Calculated properties

We ran r2SCAN meta-GGA on PdCo7 (P-6m2) and found that its atomic volume is 11 Å³/atom.
When CaMn4Al8 (I4/mmm) is calculated with r2SCAN meta-GGA, the atomic volume is 16 Å³/atom.
We ran r2SCAN meta-GGA on Au3Ba3O (C2/m) and found that its atomic volume is 30 Å³/atom.
We ran r2SCAN meta-GGA on Ga12Pt7Ba2 (P-6) and found that its atomic volume is 18 Å³/atom.
When SnThN (P4/nmm) is calculated with r2SCAN meta-GGA, the atomic volume is 23 Å³/atom.
We ran r2SCAN meta-GGA on PuThH5 (P4/mmm) and found that its atomic volume is 11 Å³/atom.
When AuO (P21/c) is calculated with r2SCAN+rVV10, the atomic volume is 14 Å³/atom.
We ran r2SCAN+U on Cu2YSrBaTlO7 (Pm) and found that its atomic volume is 14 Å³/atom.
We ran r2SCAN+rVV10 on Hg2FrF7 (Cmmm) and found that its atomic volume is 18 Å³/atom.
When BiZrHfP (P63mc) is calculated with r2SCAN meta-GGA, the atomic volume is 22 Å³/atom.
When HfMg (Pmmn) is calculated with r2SCAN meta-GGA, the atomic volume is 22 Å³/atom.
We ran r2SCAN meta-GGA on OsTl2K2O6 (C2/m) and found that its atomic volume is 19 Å³/atom.